compound & space group & functional & remark & result \\
\hline
Sr₃Li₃P₂Sb & P-62m & PET-OMAD-S (machine-learned potential) & - & G_Hill 30.39 GPa; modulus of elasticity (Hill average) 72.90 GPa; c11 68.13 GPa; c12 20.34 GPa; c13 23.72 GPa; c33 97.82 GPa \\
intermetallic YCuInGa₄ & P4/mmm & SevenNet-0 (machine-learned potential) & - & G_Hill 11.23 GPa; modulus of elasticity (Hill average) 31.68 GPa; c11 69.29 GPa; c12 51.45 GPa; c13 48.25 GPa; c33 100.6 GPa \\
copper gallium tin telluride CuGaSnTe₄ & I-4 & DFT (LDA) & - & G_Hill 20.41 GPa; modulus of elasticity (Hill average) 51.40 GPa; c11 54.36 GPa; c12 27.17 GPa; c13 26.01 GPa; c33 53.23 GPa \\
yttrium zinc germanide Y₄ZnGe₃ & P4/mmm & PET-OMat-S (machine-learned potential) & - & G_Hill 13.60 GPa; modulus of elasticity (Hill average) 38.17 GPa; c11 83.62 GPa; c12 46.69 GPa; c13 61.79 GPa; c33 89.20 GPa \\
Al₃In₃As₄Sb₂ & Cm & DFT (PBEsol) & - & G_Hill 27.85 GPa; modulus of elasticity (Hill average) 71.76 GPa; Poisson's ratio (Voigt–Reuss–Hill average) 0.288; empirical Vickers hardness estimate 4.205 GPa; polycrystalline longitudinal sound velocity 4.377 km s⁻¹; aggregate shear-wave velocity VS 2.387 km s⁻¹ \\
Sc2Rh6B & Fm-3m & PET-MAD-S 1.6 (machine-learned potential) & - & G_Hill 78.53 GPa; modulus of elasticity (Hill average) 208.6 GPa; c11 293.0 GPa; c12 157.4 GPa; c44 86.63 GPa; Poisson's ratio (Voigt–Reuss–Hill average) 0.328 \\
W₂GaAlSc₂O₁₂ & P-3 & PET-OMat-S (machine-learned potential) & - & G_Hill 88.45 GPa; modulus of elasticity (Hill average) 226.8 GPa; highest phonon frequency at q = 0 for the cell used in the calculation 775.5 cm^-1; enthalpy of mixing ΔH_mix from the P-31c end members ScAlWO₆ and ScGaWO₆ -0.413 meV atom⁻¹; Poisson's ratio (Voigt–Reuss–Hill average) 0.282; polycrystalline longitudinal sound velocity 6.836 km s⁻¹ \\
GaAl4P5 & I-4 & PET-MAD-S 1.6 (machine-learned potential) & - & G_Hill 48.03 GPa; modulus of elasticity (Hill average) 120.0 GPa; c11 133.7 GPa; c12 47.76 GPa; c13 58.26 GPa; c33 122.6 GPa \\
La2RhGa & Amm2 & SevenNet-l3i5 (machine-learned potential) & doubtful: it relaxed to a cell whose proportions differ from the given one's by over 8% & G_Hill 14.62 GPa; modulus of elasticity (Hill average) 40.83 GPa; Poisson's ratio (Voigt–Reuss–Hill average) 0.396; polycrystalline longitudinal sound velocity 3.429 km s⁻¹; aggregate shear-wave velocity VS 1.423 km s⁻¹; Debye temperature from elastic wave velocities 162.0 K \\
intermetallic Lu₃Pd₆Ag₂Au & C2/m & PET-OMat-S (machine-learned potential) & - & G_Hill 50.77 GPa; modulus of elasticity (Hill average) 133.8 GPa; highest phonon frequency at q = 0 for the cell used in the calculation 166.3 cm^-1; enthalpy of mixing ΔH_mix from the P4/mmm end members LuPd₂Ag and LuPd₂Au 0.136 meV atom⁻¹; Poisson's ratio (Voigt–Reuss–Hill average) 0.318; polycrystalline longitudinal sound velocity 3.909 km s⁻¹ \\
AlTaO4 & P2/c & DFT (PBEsol) & - & G_Hill 105.8 GPa; modulus of elasticity (Hill average) 273.8 GPa; Poisson's ratio (Voigt–Reuss–Hill average) 0.294; polycrystalline longitudinal sound velocity 6.961 km s⁻¹; aggregate shear-wave velocity VS 3.762 km s⁻¹ \\
ZnAlSbTe & R3m & PET-OMat-S (machine-learned potential) & - & G_Hill 25.56 GPa; modulus of elasticity (Hill average) 64.61 GPa; c11 83.16 GPa; c12 29.05 GPa; c13 23.29 GPa; c33 93.48 GPa \\